Computed values

Within DFT-PBE, rhombohedral In5PAs2Sb2 (R3m) (at 2 GPa) is found to have a computed band gap of 0.00 eV.
Within HSEsol, orthorhombic Y2ScAsN4 (Pmm2) (at 2 GPa) (remark: doubtful: the step to a band edge, which was taken from another method's bands, may not hold here) is found to have a computed band gap of 0.65 eV.